Calculated properties

PBE predicts that LiBH4 (space group Pnma) has a lattice constant a of 7.507 Å, a lattice constant b of 4.391 Å and a lattice constant c of 6.495 Å.